Calculated properties

AlInGaBSb2As2 (Pm) by HSE => mixing enthalpy with respect to Pm AlInGaBAs$_{4}$ and Pm AlInGaBSb$_{4}$ 26.95 meV/atom